DFT results

According to r2SCAN+rVV10, the (11-20) surface of KPrSnSe3 (P3m1) has a surface energy of 0.65 J/m2.

At the r²SCAN level, the (12-32) surface of ZrNb6 (R-3) shows a surface energy of 2.27 J/m2.

At the r²SCAN level, the (10-13) surface of Zn2In (P63/mmc) shows a surface energy of 0.43 J/m2.

According to r²SCAN, the (111) surface of Zr9S (Fddd) has a surface energy of 1.58 J/m2.

At the r2SCAN+rVV10 level, the LaSnS(111) surface (P4/nmm) shows a surface energy of 0.82 J/m2.

According to r²SCAN, the ordered Mg0.75Zn0.25O(310) surface (Pm-3m) has a surface energy of 1.48 J/m2.

At the r²SCAN level, the Cs6TlMnO6(001) surface (P21/m) shows a surface energy of 0.18 J/m2.

At the r²SCAN level, the (001) surface of SrCrO4 (I41/a) (no spin) shows a surface energy of 0.47 J/m2.

At the r2SCAN+rVV10 level, the Ga2GeAs2(110) surface (Imm2) shows a surface energy of 1.01 J/m2.

At the r²SCAN level, the Ba3Sr2Ge2N6(11-1) surface (C2/c) shows a surface energy of 0.71 J/m2.

According to r2SCAN+rVV10, the PtTe4(210) surface (P4/m) has a surface energy of 0.30 J/m2.

At the r2SCAN+rVV10 level, the TaRuBi(111) surface (F-43m) (remark: may be polar) shows a surface energy of 2.09 J/m2.

At the r²SCAN level, the Sr4Ti3Nb2O15(01-12) surface (R-3m) shows a surface energy of 1.08 J/m2.

According to r2SCAN+rVV10, the BiNb3SbTe5(131) surface (Fmm2) (remark: may be polar) has a surface energy of 1.07 J/m2.

According to r2SCAN+rVV10, the TlSn2Br5(010) surface (P21/c) has a surface energy of 0.21 J/m2.

At the r²SCAN level, the (10-13) surface of ScHfPS2 (P3m1) (remark: may be polar) shows a surface energy of 0.69 J/m2.

At the r²SCAN level, the Sc3AlH(100) surface (Pm-3m) shows a surface energy of 1.28 J/m2.

According to r²SCAN, the Sr3GeN2(102) surface (P4/mbm) has a surface energy of 0.80 J/m2.

At the r²SCAN level, the KCo4Te4(012) surface (Amm2) shows a surface energy of 0.34 J/m2.

According to r²SCAN, the Rh3SbS6(01-12) surface (R3) has a surface energy of 0.52 J/m2.

According to r2SCAN+rVV10, the SiB4As3(100) surface (P-43m) has a surface energy of 1.90 J/m2.

According to r²SCAN, the Zn4BeS5(100) surface (I-4m2) has a surface energy of 0.55 J/m2.

At the r²SCAN level, the Y5ZnSb4(001) surface (I4/m) shows a surface energy of 0.61 J/m2.

At the r²SCAN level, the orthorhombic gadolinium orthoaluminate(010) surface shows a surface energy of 1.66 J/m2.

According to r²SCAN, the TlBaLaSc2Se2S4(130) surface (Cc) has a surface energy of 0.53 J/m2.

At the r2SCAN+rVV10 level, the ordered K2Te1.5S1.5(10-1) surface (P1) shows a surface energy of 0.31 J/m2.

According to r²SCAN, the (013) surface of RbBiF4 (Pnma) has a surface energy of 0.37 J/m2.

At the r²SCAN level, the (010) surface of GaGe8As (Imm2) shows a surface energy of 1.02 J/m2.

At the r²SCAN level, the Rh2Zr2O7(211) surface (Fd-3m) shows a surface energy of 2.01 J/m2.

At the r²SCAN level, the HfAl2Si(110) surface (I4/mmm) shows a surface energy of 1.48 J/m2.

According to r²SCAN, the (11-20) surface of Na4Tl4Al6Si6O24BrF (R3) (remark: perhaps lowered by a distortion) has a surface energy of 1.05 J/m2.

According to r²SCAN, the Hf2AlN MAX phase(20-21) surface has a surface energy of 1.87 J/m2.